First-principles data

Compound & Space group & Theory & Remark & Excess enthalpy over a mechanical mixture of R-3m BaRuO3 and R-3m SrRuO3 [meV/atom] \\
\hline
Ba2O9Ru3Sr & R-3m & DFT (LDA) & doubtful: it includes the strain energy of another functional's geometry & 4.353 \\